Computed values

isolated neutral Ca–Co atom pair, putative electronic ground state; scalar-relativistic r2SCAN; highest occupied molecular orbital energy at a separation of 0.2 Å: -4.48 eV; highest occupied molecular orbital energy at a separation of 0.25 Å: -3.28 eV; highest occupied molecular orbital energy at a separation of 0.3 Å: -4.11 eV; highest occupied molecular orbital energy at a separation of 0.35 Å: -3.76 eV; highest occupied molecular orbital energy at a separation of 0.4 Å: -3.66 eV; highest occupied molecular orbital energy at a separation of 0.45 Å: -3.90 eV
Si0.75Ge0.25(001)-(2×1), H-covered, reaction H* + H* → H2(g) (recombinative desorption) at the two atoms of one dimer (Si-H and Si-H), 2.41 nm² supercell; transition-state theory on rev-vdW-DF2//r2SCAN+rVV10 (remark: r2SCAN+rVV10 missed its lab check on barriers; one random arrangement of the alloy); log10 k (k in s⁻¹) at 400 °C: -4.8; log10 k (k in s⁻¹) at 600 °C: -0.6; log10 k (k in s⁻¹) at 800 °C: 2.0; log10 k (k in s⁻¹) at 1000 °C: 3.8
one Ta atom on suspended single-layer 1T-PtSe2 with a closest-spaced pair of V_Se, one per face, adsorption minimum, periodically repeated 46-atom sheet; r2SCAN+rVV10; E_HOMO vs. vacuum level on the side with the atom: -5.26 eV; absolute LUMO level on the vacuum scale, atom side: -4.84 eV
CHNH2* on Si-terminated TiSi(210) (cell axes b < c < a); optB88-vdW//rev-vdW-DF2 (remark: the same calculation in rev-vdW-DF2 missed its lab check); formation energy taking CH4(g), NH3(g) and H2(g) as reference states: 0.60 eV
ceria (CeO2), chlorine interstitial (Cl(i)), under the most favourable growth conditions for the dopant, Δμ_Cl = -1.2 eV relative to the elemental phase; r2SCAN with HSE06 band edges (remark: a lower state may be missing; an unsure finite-size correction; not checked against measurements); energy of formation for net charge +5 with the electron chemical potential at the VBM: 1.01 eV; energy of formation for net charge +4 with the electron chemical potential at the VBM: 1.61 eV
rock-salt GaN doped with 8.33 at.% Sc (cation basis), stress-free, Ga44Sc4N48 SQS supercell, one configuration; r2SCAN+rVV10; effective coordination number (ECN) of Ga: 6.0; average first-shell bond length of Ga: 2.110 Å; effective coordination number (ECN) of Sc: 6.0; average first-shell bond length of Sc: 2.187 Å; effective coordination number (ECN) of N: 6.0; average first-shell bond length of N: 2.116 Å
TiN (space group Fm-3m), platinum atom occupying a nitrogen lattice site (PtN); r²SCAN (remark: not checked against measurements); solution energy of Pt relative to bulk Pt and N2: 7.08 eV
the aqueous cleavage of the Ti-O bond of TiF3-OTi(OH)3 (a cluster model of TiO2) by OH⁻, 3 further explicit waters, etchant at 1 mol/L, hydrolysis; ωB97M-V/SMD//B3LYP-D4 (remark: this method missed its lab check; includes the metal's uptake of water; the metal may hold too few waters; forms with a further bridge, which can be much lower, were left out); ΔE_el(separated reactants → reactant complex): -179.0 kJ/mol; transition-state electronic energy for Ti–O bond cleavage relative to separated reactants: -122.9 kJ/mol; electronic energy of the exit-channel complex relative to the separated-reactant asymptote: -158.1 kJ/mol
InGaZnO4 (amorphous, low density, 5.24 g/cm³), O atom (bonded to 3 In at 2.09 to 2.21 Å), defect-free, melt-quenched sample 3; r²SCAN (remark: such values missed their lab check; a learned potential made the glass); C_Q(¹⁷O): 5.79 MHz; EFG tensor asymmetry: 0.18
4H-SiC (space group P63mc), vacant silicon site (VSi), Si_h site, net magnetic moment 2 μB at q = 0 and 3 μB at q = -1, not the lowest-energy form but a metastable one at q = 0; HISS (remark: may be a broken-symmetry spin state; such values missed their lab check); emission linewidth at 0 K for electron capture by the 0 charge state: 0.33 eV; FWHM at 0 K of the luminescence from hole capture by a centre of charge -1: 0.33 eV
HfCl4/ZrN(100) adsorption system with a bare substrate, non-dissociative adsorption, θ = 0.73 nm⁻²; r2SCAN+rVV10; shortest adsorbate–surface Cl–Zr distance: 2.67 Å; shortest adsorbate–surface Hf–N distance: 2.07 Å; maximum change in Hf–Cl bond length upon adsorption: 0.183 Å
*HCO → *CO + *H over Co(0001); RPBE//rev-vdW-DF2 (remark: the saddle is mainly another motion than the bond's breaking); E_a from the adsorbed reactant: 0.15 eV
an isolated pair of neutral Ba and Tl atoms, lowest electronic state found, head-on collision, by centre-of-mass energy; scalar-relativistic LDA (remark: not checked against measurements; lacks spin-orbit coupling, which matters here); internuclear separation at closest approach for E = 1 eV: 2.410 Å; internuclear separation at closest approach for E = 3 eV: 2.233 Å; internuclear separation at closest approach for E = 10 eV: 1.940 Å; internuclear separation at closest approach for E = 30 eV: 1.640 Å; internuclear separation at closest approach for E = 100 eV: 1.315 Å
gas-phase reaction WOI3 → WOI2 + I; a collision-limit estimate on ωB97M(2)//PBE0-D3(BJ) with Lindemann falloff (remark: not checked against measurements); log10 of the upper limit to the rate constant in s⁻¹ at 300 °C in 100 Pa of N2: -7.6
a-Al2O3 (7.2 OH/nm²), reaction O-H* + SiMe2(nOct)(NMe2) → O-SiMe2(nOct)* + HNMe2 (SiMe2(nOct)(NMe2) = (dimethylamino)dimethyl(octyl)silane), surface cell area 2.22 nm²; rev-vdW-DF2//r2SCAN+rVV10 (remark: r2SCAN+rVV10 missed its lab check on barriers; a lower path may exist; one patch of a glass that a learned potential made; the slab has a lower form); ΔE_TS (vs. separated reactants): -0.44 eV
isolated neutral Br–La atom pair, lowest unrestricted SCF solution located; scalar-relativistic r2SCAN; twice the total spin projection (2S_z) at 1.5 Å: 2; twice the total spin projection (2S_z) at 1.6 Å: 2; twice the total spin projection (2S_z) at 1.8 Å: 2; twice the total spin projection (2S_z) at 2 Å: 2; twice the total spin projection (2S_z) at 2.2 Å: 2; twice the total spin projection (2S_z) at 2.4 Å: 2
electron-induced loss of a singly charged hydrogen cation from gas-phase O2CH leaving neutral CO2 and 2 free electrons, parent molecule: the neutral radical of the formato ligand; PBE0-D3(BJ)//ωB97X-D3(BJ) (remark: not checked against measurements); E_th (thermochemical, 0 K): 13.19 eV
wet-chemical oxidation of silicon by an aqueous HF/H2O2 mixture as modeled at the Si-Si bond of the Si(SiH3)2(OH)-SiH3 cluster, 3 further explicit waters, etchant at 1 mol/L, its parts already together, an alternative to the lowest path found, multistep oxidation; ωB97M-V/C-PCM//B3LYP-D4 (remark: this method missed its lab check); ΔG‡ at 25 °C (maximum rise in G from the reactants or any prior minimum): 115.1 kJ/mol
reaction TiCpCl3* → TiCpCl2* + Cl* on Si-terminated C54-TiSi2(111) precovered with 18.4 Si per nm², supercell area of 1.36 nm²; rev-vdW-DF2 (remark: this method missed its lab check on clean surfaces' barriers; the surface itself rearranges; the layer rearranges into a lower form than its reference; the layer is metastable; only an estimate, as no saddle converged; a reactant or product has no intact minimum); TS energy vs. gas-phase reactant: -1.19 eV; difference in gas-referenced transition-state energy between the covered and clean surfaces (covered − clean): -0.99 eV
reaction of HCl(aq) with the low-k SiOCH model cluster Si(CH3)3-OSiH3 that cleaves the Si–O bond, adduct-free direct pathway, 1 M etchant as a preformed complex, 3 added explicit waters; ωB97M-V/C-PCM//B3LYP-D4 (remark: this method missed its lab check); free energy of the pre-reaction complex with respect to the isolated reactants at 25 °C: 28.7 kJ/mol; Gibbs energy of activation Δ‡G with respect to the separate reactants (Si-Cl forms as Si-O breaks, transfer of 2 H, T = 25 °C): 86.8 kJ/mol; ΔG of the product complex vs. separated reactants (25 °C): 49.9 kJ/mol
gas-phase dissociative ionization e⁻ + Si(OH)(OtBu) → Si(OtBu)⁺ + OH + 2 e⁻; CCSD(T)//ωB97X-D3(BJ) (remark: not checked against measurements); E_th (thermochemical, 0 K): 11.19 eV
gas-phase dissociative ionization e⁻ + MoCp(allyl)(CO)2 → Mo(allyl)(CO)2 + Cp⁺ + 2 e⁻; PBE0-D3(BJ)//ωB97X-D3(BJ) (remark: not checked against measurements; a ground state's spin is unsure); E_th (thermochemical, 0 K): 12.99 eV
In-Zn-O in the amorphous phase (In:Zn at. ratio 2:1), O atom (bonded to 2 In and 1 Zn; 3.09 Å from the defect) at an O vacancy holding one H (charge -1; as H on metal; the missing O was bonded to 3 In; nearest metals In at 2.0 Å, In at 2.0 Å, In at 2.2 Å, In at 3.3 Å and In at 3.8 Å); LAK on r2SCAN geometries (remark: such values missed their lab check; a learned potential made the glass; the structure isn't a minimum in HSE06; it may ionize in a larger cell; metals trap two of the electrons, and in HSE06 such forms are almost never as stable as charge +1; includes a lasting rearrangement of the glass); C_Q(¹⁷O): 4.06 MHz
a stack of amorphous HfO2 on amorphous Al2O3, interface 2; TASK (remark: one small model of the interface; the same calculation in HSE06 missed its lab check); valence band offset, VBM of amorphous HfO2 minus VBM of amorphous Al2O3: -0.32 eV; height of the amorphous Al2O3 conduction band edge above that of amorphous HfO2: 1.12 eV
clean GaN(10-10), reaction Be (adatom) + Ga (top layer) → Be (top layer) + Ga (adatom) (an adatom's exchange into the top layer), 1.32 nm² cell; rev-vdW-DF2//r2SCAN+rVV10 (remark: not checked against measurements); Δ_rE: -2.16 eV
perovskite SrZrO3 with 2 Ba for Sr in 8 formula units, one quasi-random cell, stress-free, space group P21/m; HSE06 on r2SCAN+rVV10 geometries (remark: not checked against measurements); computed band gap: 5.15 eV
isolated slab with 7 metal-atom layers built from bulk P21/c ZrO2 in the (110) orientation, bare surfaces; HSE06 on r2SCAN+rVV10 geometries (remark: not checked against measurements; the k-mesh can miss a band edge); E_vac − E_CBM(bulk) at the surface with the higher vacuum level: 1.61 eV; electron affinity from the bulk CBM at the surface with the lower vacuum level: 1.55 eV
otherwise H-covered Si(001)-2×1, reaction BH2* + H* → BH* + H2(g) (elimination from an adsorbed fragment; the group's H leaves with the other site's H) at the two atoms of one dimer (Si-BH2 and Si-H), 2.36 nm² cell; r2SCAN+rVV10 (remark: not checked against measurements); reaction energy to separated products at the most favorable site found: 1.58 eV
thermal ALD of Mo on Mo(110) from Mo(PhMe)2, then O2, then CH3OH, doses: 10 Pa for 2 s then 100 Pa for 10 s then 100 Pa for 10 s, with 5 s purges; a mean-field microkinetic model on rev-vdW-DF2 (worse than guessing on published processes) (remark: this model missed its lab check; the model has no sink for the precursor's carbon, so any that stays limits growth; saturation is unsure, as dense layers rebuild the surface; no growth of Mo; that may be false, as this functional puts deposition too far uphill); net per-cycle Mo growth at 300 °C: 0.068 atoms/nm²; net per-cycle Mo growth at 400 °C: 0.090 atoms/nm²
cation–anion codoped Pca2₁ HfO2 (Ta on 12.5% of cation sites, N on 6.25% of anion sites), cell relaxed to zero stress, single Hf28Ta4O60N4 SQS, all units switched together via the tetragonal structure; r2SCAN+rVV10 (remark: not checked against measurements; the tetragonal structure is distorted); ΔE_sw (switching barrier): 82.1 meV per formula unit; ΔE between final and initial polarization states, E_final − E_initial, with dopants kept on their original sites: -0.3 meV per formula unit; ½ΔP on switching, c-axis component: 54.6 μC/cm²
SiO2 on Si(001) under 1.5% biaxial tension, O atom (bonded to 1 H at 1.04 Å and 2 Si at 1.73 Å; bonded to the added H; 4.2 Å into the amorphous SiO2 from the interface) at interstitial H (charge +1; 4.7 Å into the amorphous SiO2 from the interface) in a stack; r2SCAN ΔSCF on HSE06 geometries (remark: atoms' shifts narrowly missed their lab check; one small model of the interface); O 1s chemical shift from the average binding energy in the bulk-like region of the amorphous SiO2 in the absence of the defect: 2.90 eV
bare Ru(0001), reaction CoCp(CO)2 → Co(C5H5)(CO)* + CO* (CoCp(CO)2 = dicarbonyl(cyclopentadienyl)cobalt) at a full inhibitor layer of butanethiol (bound by BuSH → C4H9S* + ½ H2; 5.7 per nm²), 1.57 nm² cell; optB88-vdW//r2SCAN+rVV10 (remark: not checked against measurements; a spectator ligand has slipped on or left its metal; the inhibitors move aside, over an unknown barrier; the top may be a constrained point on the way into the layer); ΔE_TS (vs. separated reactants): 2.37 eV; energy barrier with respect to the adsorbed state: 2.89 eV